Computed values

Task: estimate the DFT-r2SCAN result for a Zn atom (bonded to 4 O; to 5 O without the defect; 2.33 Å from the defect) at an O vacancy holding one H (charge +1; as H on metal; the missing O was bonded to 1 In and 2 Zn; nearest metals Zn at 2.0 Å, In at 2.1 Å, Zn at 2.3 Å, Ga at 2.8 Å and Ga at 3.0 Å) in InGaZnO4 in the amorphous phase (remark: such values missed their lab check; a learned potential made the glass).
Answer: ⁶⁷Zn NMR quadrupolar coupling parameter C_Q -15.8 MHz and electric-field-gradient (EFG) asymmetry η 0.74